DFT results

Rb₃AgI₄ (rubidium silver iodide) [Cmmm] by TASK => conduction-band effective mass 0.58 mₑ
SrScCuTe₃ (strontium scandium copper telluride) [P2₁/m] by r2SCAN => conduction-band effective mass 0.55 mₑ
Cu₂TiCl₆ (copper titanium chloride) [R3] by LDA (remark: doubtful) => conduction-band effective mass 3.29 mₑ
Mg6ZnO7 [I4/mmm] by vdW-DF-cx => conduction-band effective mass 0.41 mₑ
K₄CdAs₂ (potassium cadmium arsenide) [R3̄m] by optB88-vdW => conduction-band effective mass 0.22 mₑ
Ca₃BPO₃ [P6₃/mmc] by r2SCAN (remark: doubtful) => conduction-band effective mass 0.92 mₑ
MgSrNF [R3m] by PBEsol => conduction-band effective mass 0.33 mₑ
Sr₄Ba₂Se₃Te₃ [C2/m] by vdW-DF3-opt1 (remark: doubtful) => conduction-band effective mass 0.36 mₑ